Simulation summary

We ran PBE0-D3(BJ)//ωB97X-D3(BJ) on the gas-phase ligand-exchange reaction AlF3 + In(CH3)3 → Al(CH3)F2 + In(CH3)2F (remark: not checked against measurements) and found that its reaction enthalpy at 298 K is 39.2 kJ/mol.
We ran HSE06 on an As DB [one Al, one Ga, one In back-bonded] near the Al2O3/As-terminated In0.5Ga0.5As(001) interface (1.1 Å into the In0.5Ga0.5As from interface 1, the upper As-terminated (001) face of In0.5Ga0.5As against Al2O3, total charge 0, reaction: among the atoms of As-H + HF, a step that breaks As-H, Al-O and F-H and forms As-As, O-Al, O-Al, Al-O, Al-O and H-H) (remark: one path at one site in one model; an end point may not be fully relaxed; may include a change elsewhere in the stack; not checked against measurements) and found that its reaction energy (final less initial state) is -1.41 eV.
When the homogeneous gas-phase protolytic reaction between SiHCl2OH and H2O producing SiCl2(OH)2 and H2 is calculated with PW6B95-D3(BJ)//ωB97X-D3(BJ) (remark: the same calculation in ωB97M-V missed its lab check on activation energies), the activation enthalpy at 298 K (from separated reactants, singlet path) is 128.5 kJ/mol.
When the dissociation of adsorbed MoO2Br2 into adsorbed MoOBr2 and O on B-precovered Mo(321) (16.2 B atoms per nm²) (1.11 nm² cell) is calculated with harmonic transition-state theory on rev-vdW-DF2 (remark: this method missed its lab check on clean surfaces' barriers; the barrier may be too high, as the path starts above the reactants' lowest state; the surface itself rearranges; the layer rearranges into a higher form than its reference, and a lower one may exist; the search may have missed a lower arrangement of the layer; a lower path, on which other bonds change too, may exist; may be too fast, as any rise to the separated fragments isn't counted; further bonds break past the saddle), the log10 of the reaction probability per collision from the gas (300 °C) is 0.0.
When an additional S atom in a-Ta36Si14N50 (in one cell, at the most stable site, with nearby atoms Si 2.13, Ta 2.48, Ta 2.64, Ta 2.67 Å away, without zero-point energy) is calculated with PBEsol on rescaled r2SCAN geometries (remark: not checked against measurements; a most stable site has a host atom moved to another place, and a lower one may have been missed; a learned potential made the glass), the solution energy at the most stable site (per atom, from triplet S2 gas) is -1.88 eV.
When the encounter complex in the gas-phase protolytic reaction of WO(NH2)3Cl with NH3 yielding WO(NH2)4 and HCl (singlet) is calculated with PW6B95-D3(BJ)//ωB97X-D3(BJ) (remark: not checked against measurements), the enthalpy at 298 K relative to the separated reactants is -33.1 kJ/mol.
When Sc on Si's site next to a vacancy of C in 4H-SiC (P63mc) (4H polytype, charge 0, spin 1/2, on the hexagonal site of C and the quasi-cubic site of Si, about Cs symmetry, nucleus: Sc with 4 C at 2.13 to 2.91 Å, part of the defect, 2.84 Å from the atom with the most spin) is calculated with HSE06 (remark: transition-metal guests' couplings missed their lab check), the principal ⁴⁵Sc hyperfine value (smallest in size) is 0.65 MHz, the principal ⁴⁵Sc hyperfine value (middle in size) is -11.9 MHz, the principal ⁴⁵Sc hyperfine value (largest in size) is 33.9 MHz and the core-polarization part of the isotropic ⁴⁵Sc hyperfine coupling is -15.8 MHz.
We ran rev-vdW-DF2 on the reaction Co(acac)2* → Co(CH3C(O)CHC(CH2)O)(acac)* + H* on Si-terminated CoSi2(111) precovered with 2.7 N(CH3)2 per nm² (1.49 nm² cell, acac: acetylacetonate) and found that its C-H distance in the transition state (breaking bond) is 1.61 Å, its magnitude of the transition state's imaginary frequency (rigid slab) is 1017 cm-1, its net Bader charge on the adsorbate in the transition state is -1.07 e and its zero-point correction to the forward barrier is -0.16 eV.
When substitutional O on the Se site paired with a Se vacancy in 2H-WSe2 (P63/mmc) (2H polytype, at the measured lattice, charge -1, Cs but nearly C3v symmetry, local vibrational mode: the 2nd highest of 3) is calculated with RPBE, the harmonic wavenumber is 472 cm-1.
We ran ωB97M-V on a saddle from the learned potential OrbMol-v2 on the vapor-phase oxidative addition (OA) step Pt(CH3)2 + PH3 → PtH(CH3)2(PH2) (remark: not checked against measurements; DFT didn't confirm this saddle; strong spin-orbit coupling is left out) and found that its transition-state electronic energy relative to the separated reactants (singlet path, step 2 of 2) is -8.5 kJ/mol.
We ran r2SCAN on r2SCAN+rVV10 geometries on a surface Ge atom (bonded to H, Si and Ge, and to N of the adsorbate; 1.6 Å below the adsorbate-free surface's top heavy atom) beside reacted NF3 (split into F2N (on Ge) and F (on Si)) on dimer-reconstructed Si0.5Ge0.5(100) bearing OH on Si and H on Ge in all dimers, in an alternating left-right pattern along the row (coverage 0.82 per nm²) (remark: one random arrangement of the alloy; other products may be lower) and found that its Bader charge of Ge (ground state) is 0.59 e and its Bader charge of Ge (with the core hole, counting its charge) is 0.35 e.
When one P atom on a free-standing h-BN sheet one atomic layer thick with a hole made by removing one six-membered ring, its 6 edge atoms each bearing a single H (where it lands) is calculated with rev-vdW-DF2 on r2SCAN+rVV10 geometries, the net spin moment is 1 μB.
We ran r2SCAN+rVV10 on the etch step (*Ge)SiHF2 → *GeH + SiF2(g) (SiF2 leaving) on Ge(111):H (1 H per top Ge) (1.25 nm² cell) (remark: its k-points omit Γ, so the gap may be too wide) and found that its highest occupied level of the slab (before the step, relative to vacuum) is -4.90 eV, its lowest unoccupied level of the slab (before the step, relative to vacuum) is -3.41 eV and its highest occupied level of the slab (after the step, with any gaseous product gone, relative to vacuum) is -4.69 eV.
We ran DD-PBE0 on HSE06 geometries on substitutional Ni on the Zr site in m-ZrO2 (charge +1, spin 1/2, about C1 symmetry, nucleus: O with 3 Zr at 2.05 to 2.19 Å, 2.83 Å from the atom with the most spin) (remark: a lower, rearranged state exists) and found that its isotropic ¹⁷O hyperfine coupling a is -5.53 MHz, its axial ¹⁷O hyperfine coupling b (A∥ = a + 2b) is -5.39 MHz, its quadrupole coupling eQVzz/h of ¹⁷O is 0.99 MHz and its net spin on the atom (in its Voronoi cell) is 0.029 electrons.
We ran B3LYP-D4/C-PCM on the fifth intermediate in the aqueous cleavage of the Si-N bond of Si(NH2)3-N(SiH3)2 (a cluster model of silicon nitride) by HF with H3PO4 (3 further explicit waters, etchant at 1 mol/L, its parts already together, associative path; at this point: adduct) and found that its Si-N distance (bond to the leaving group) is 1.801 Å.
When an O atom (bonded to 1 In and 2 Zn at 1.89 to 2.02 Å) in In-Ga-Zn oxide (amorphous, 1:3:6 metal atomic ratio) (defect-free, quenched sample 7) is calculated with r²SCAN (remark: such values missed their lab check; a learned potential made the glass), the quadrupole coupling C_Q of ¹⁷O is 4.46 MHz and the field-gradient asymmetry η is 0.46.